When CaCu<sub>2</sub>F<sub>12</sub> [P-4m2] is calculated with r2SCAN+rVV10 (remark: has imaginary modes; without LO-TO splitting), the maximum zone-center phonon frequency (no LO-TO splitting) is 674 1/cm. When the inner-shell 3d electrons of Sn atoms in TiSn<sub>3</sub>O<sub>8</sub> [Immm] (reference: white tin, in space group 141) is calculated with r2SCAN, the E<sub>B</sub> referred to the valence-band maximum (VBM) is 484.61 eV, the ΔBE is -0.29 eV, the initial-state component of the XPS chemical shift is -2.02 eV and the final-state contribution to the core-level shift is 1.73 eV. When AlWO<sub>4</sub> [P2<sub>1</sub>/c] is calculated with r2SCAN+U, the Al phonon band center is 388 1/cm, the W phonon band center is 187 1/cm and the O phonon band center is 496 1/cm. We ran r2SCAN on CaLaAgSi3 [Fmmm] and found that its bulk resistivity at room temperature is 61.0 micro-ohm cm.